First-principles data

orthorhombic In2GaN2As (No. 44) by SCAN -> calculated bandgap 0.00 eV
orthorhombic ZnB2CSi (No. 31), at 3 GPa by PBEsol -> calculated bandgap 0.00 eV
hexagonal Fe2AsBr (No. 187), spin-paired calculation by revTPSS -> calculated bandgap 0.00 eV
NaCu3Ru2S6 (C2/m) by WC -> calculated bandgap 0.00 eV
trigonal CaTiMoO6 (No. 149), under uniaxial strain of -1% in the [0001] direction by LAK -> calculated bandgap 3.07 eV
CsTlBr3 (Pm-3m), +3% uniaxial strain along [110] by PBE+D4 -> calculated bandgap 0.00 eV
tetragonal Ca2H2ClBr (No. 99), under biaxial strain of -3% in the (001) plane, other dimensions fixed by GW (G0W0@PBE) -> calculated bandgap 6.08 eV
monoclinic ordered HfS1.25Se0.75 (No. 8), at 4 GPa by PBE+D3(BJ) -> calculated bandgap 0.18 eV
rhombohedral Pt3IrAl4 (No. 146), under uniaxial strain of -1% in the [0001] direction by r2SCAN+rVV10 -> calculated bandgap 0.00 eV
cubic Ba2PbSnO6 (No. 225) by r2SCAN0 -> calculated bandgap 2.02 eV
tetragonal HfO2 (No. 137), under biaxial strain of +1.5% in the (001) plane, other dimensions fixed by r2SCAN -> calculated bandgap 4.60 eV [experiment: unstrained HfO2 (amorphous): band gap = 5.7 eV (electron energy loss spectroscopy)]
tetragonal ordered AlP0.5As0.5 (No. 115), +4.5% shear, axes [100] and [001] by GLLB-SC -> calculated bandgap 2.01 eV
ZrSiO4 (Cmc21) by HSE06@PBE -> calculated bandgap 6.49 eV [experiment: ZrSiO4 (phase not stated): band gap = 6.5 eV (approximate)]
orthorhombic ordered InP0.75As0.25 (No. 38) by HSE06@PBE -> calculated bandgap 0.75 eV
orthorhombic SnTi2O6 (No. 21) by PBE0 -> calculated bandgap 5.81 eV
beta-SiBr4, at 0.5 GPa by PBE0@PBE -> calculated bandgap 6.13 eV
tetragonal TaW2Nb2 (No. 139) by LDA -> calculated bandgap 0.00 eV
monoclinic Pb5Ge3O8 (No. 8), ε_biax = -2% in the (010) plane by PBE -> calculated bandgap 0.70 eV
monoclinic Lu4AlNbO10 (No. 9), ε_biax = +3% in the (001) plane by r2SCAN+D3(BJ) -> calculated bandgap 3.99 eV
trigonal RuMo2Si6 (No. 164), at the lattice parameters of RuCo2Si6 by rSCAN -> calculated bandgap 0.00 eV
cubic ordered Si0.5Sn0.5 (No. 216) by B3LYP -> calculated bandgap 1.68 eV
orthorhombic La2Ag3Cu3Al4 (No. 38) by LDA -> calculated bandgap 0.00 eV
trigonal ScInGaN3 (No. 156) by PBE0 -> calculated bandgap 3.48 eV
trigonal CsCu3S2 (No. 164), under uniaxial strain of -3% in the [1-100] direction by HSE06 -> calculated bandgap 2.49 eV
rhombohedral CaLa2FeO6 (No. 148) by rSCAN -> calculated bandgap 0.00 eV
wurtzite Si0.5Ge0.5, ε_biax = +1.2% in the (0001) plane by GW (G0W0@PBE) -> calculated bandgap 0.68 eV [experiment: Si0.5Ge0.5 (alloy, amorphous): optical gap = 1.43 eV (film, hydrogenated a-Si,Ge:H, about 50 at.% Ge, magnetron sputtered, Tauc plot)]
TaVS5 (Pm) by HSE06+D3(BJ) -> calculated bandgap 0.00 eV
ScGaN2 (P-4m2) by PBE -> calculated bandgap 1.96 eV
trigonal Cd3HgZn2Se6 (No. 156), ε_biax = -0.75% in the (0001) plane by HSE06@PBE -> calculated bandgap 0.92 eV
BaSrOSe (P4/mmm), on the lattice of BaSrOS by HSE06@PBE -> calculated bandgap 3.12 eV
trigonal ordered WSe1.5Te0.5 (No. 156), ε_biax = +1% in the (0001) plane by r2SCAN+rVV10 -> calculated bandgap 0.83 eV
tetragonal Mg2SnTiO6 (No. 123) by PBE -> calculated bandgap 0.98 eV